DFT results

At the r2SCAN level, an O atom (bonded to 1 In and 2 Ga; 3.36 Å from the defect) at an O vacancy (charge +2; the missing O was bonded to 2 In and 1 Ga; nearest metals Ga at 1.7 Å, In at 2.5 Å, In at 2.7 Å, Zn at 3.1 Å and In at 3.4 Å) in amorphous InGaZnO4 of low density (4.75 g/cm³) (remark: such values missed their lab check; a learned potential made the glass) shows a ¹⁷O quadrupole coupling constant (C_Q) of 5.20 MHz and an EFG asymmetry parameter η of 0.52. At the r²SCAN+rVV10 level, the band of the O-H stretch of weakly hydrogen-bonded OH bonded to Si (3 modes per cell) at the reacting site before the step O-H* + Si(nPr)(OMe)3 → O-Si(nPr)(OMe)2* + MeOH on α-cristobalite SiO2(101) with 4.9 single silanols per nm² (1.6 nm² cell) (remark: such values missed their lab check in r2SCAN+rVV10; rough for a hydrogen-bonded group) shows a Morse estimate of the anharmonic vibrational wave number of 3499 cm^-1. According to rev-vdW-DF2, CH4 adsorbed on Si-terminated CoSi2(111) (remark: this method missed its lab check on binding energies) has an adsorption free energy in the harmonic approximation at 200 °C and 10 Pa of 0.64 eV, an adsorption free energy in the harmonic approximation at 300 °C and 10 Pa of 0.78 eV and an adsorption free energy in the harmonic approximation at 400 °C and 10 Pa of 0.92 eV. According to RPBE//r²SCAN+rVV10, the reaction RuO4 → RuO3* + O* on Ru(0001)-(2×2)-O (0.25 ML, hcp sites) (1.01 nm² of surface per supercell) (remark: not checked against measurements) has a reaction energy with the products still adsorbed, referenced to the separated reactants of -1.18 eV. According to HSE06-D3(BJ)//r²SCAN+rVV10, the reaction Hf* + pyridine(g) → Hf(py)* (py = pyridine) at a top Hf atom (originally bonded to 4 O and 3 Cl) on Cl-terminated m-HfO₂(1̄11) (9.2 Cl nm⁻²) (periodic surface cell, 1.31 nm² in area) (remark: not checked against measurements; includes the strain of a crowded layer; may include a rearrangement of the surface) has a reaction energy of the ligand's uptake of -1.55 eV. According to transition-state theory on optB88-vdW//r²SCAN+rVV10, pyridine adsorbed on a-Si₃N₄ with 4.3 NH₂/nm² and 4.3 NH/nm² (1.16 nm² surface unit cell, gas-phase pressure of 10 Pa) (remark: not checked against measurements; one patch of a glass that a learned potential made; the slab has a lower form) has a base-10 logarithm of the equilibrium fractional coverage of the intact adsorbate at 250 °C, without reactions of -6.5. At the transition-state theory on r²SCAN+rVV10 level, the reaction H* + H* → H2(g) (recombinative desorption) at neighbouring atoms of two dimers in one row (Si-H and Si-H) on otherwise clean Si(001)-2×1 at ε∥ = −1.5% (slab model with a 2.29 nm² lateral cell) (remark: this method missed its lab check on barriers; a state with two lone dangling bonds may have a lower, spin-polarized form) shows a log₁₀ of the first-order rate constant for barrier crossing at 400 °C, in s⁻¹ of -2.1, a log₁₀ of the first-order rate constant for barrier crossing at 600 °C, in s⁻¹ of 1.5, a log₁₀ of the first-order rate constant for barrier crossing at 800 °C, in s⁻¹ of 3.7 and a log₁₀ of the first-order rate constant for barrier crossing at 1000 °C, in s⁻¹ of 5.3. At the LDA level, wurtzite Ga₀.₇₅Sc₀.₂₅N doped with 4.17% Lu on the cation sites (cell and ions relaxed to zero stress, one Ga₃₄Sc₁₂Lu₂N₄₈ SQS cell, single ferroelectric domain) (remark: the same calculation in r2SCAN+rVV10 missed its lab check) shows a piezo coefficient d33 of 11.8 pm/V, a piezo coefficient d31 of -4.7 pm/V, a piezo coefficient d15 of -3.8 pm/V and a d33,f piezo coefficient of a clamped thin film (c-axis direction) of 7.02 pm/V. According to LAK on r²SCAN geometries, an O atom (bonded to 3 In and 1 Ga at 1.89 to 2.27 Å) in amorphous oxide of In and Ga in the atomic ratio 3:1 (no defects, quench #1) (remark: such values missed their lab check; a learned potential made the glass) has a ¹⁷O quadrupole coupling constant (C_Q) of 2.79 MHz. According to rev-vdW-DF2, atomic H adsorbed on Mo(110) precovered with 2.9 (CH3)3CN per nm² (1.75 nm² cell) (remark: this method missed its lab check on clean surfaces) has an energy of formation from H₂(g) of -0.77 eV. According to BEEF-vdW on rescaled rev-vdW-DF2 geometries, P in place of one N atom 2.1 Å below the TiN(100) surface (remark: the same calculation in rev-vdW-DF2 missed its lab check on pure metals) has a substitution energy (P taken from gaseous PH3 minus 3/2 H2, N returned to gaseous NH3 minus 3/2 H2) of 3.11 eV and a ΔE_seg (this site minus the equivalent site at 4.3 Å depth) of -0.04 eV. According to LDA, a rutile TiO₂/SiO₂ (001) superlattice (7/1 cation-layer stacking, stress-free C2/m structure, ideal rutile axes, a ≤ b, monodomain, clamped-cell response at 0 K) (remark: the same calculation in r2SCAN+rVV10 missed its lab check; undoped rutile TiO2 comes out much too soft) has a dielectric constant κ normal to the layers, averaged over the field range ±1 MV/cm of 128, a field-induced out-of-plane polarization at 1 MV/cm of 11.27 μC cm⁻² and a volumetric energy density on charging to 1 MV cm⁻¹ perpendicular to the layer planes of 5.51 J/cm³. According to HSE06 (partly with r²SCAN force constants) + T-matrix and Boltzmann transport, Fᵢ in alpha-aluminium oxide (space group R3̄c) (charge state -1, free-carrier scattering neglected, defect concentration 1 × 10²⁰ cm⁻³) (remark: the same calculation in r2SCAN missed its lab check on dopants that give free carriers; the defect's scattering is probably a little low) has an in-plane (⊥ c) lattice thermal conductivity at room temperature of 30.8 W/(m·K) and a κ_L ∥ c at room temperature of 32.4 W/(m·K). At the r²SCAN+rVV10 on r²SCAN geometries level, decohesion at a (111) layer of magnesium atoms substituting for rhodium in metallic rhodium (space group Fm3̄m) (1 Mg per 4 primitive in-plane unit cells (planar density 4.0 × 10¹⁴ cm⁻²), electrically neutral cell, fracture plane between layers initially 2.19 Å apart) (remark: not checked against measurements) shows a relaxed cleavage energy (sum over both faces) of 4.99 J m-2.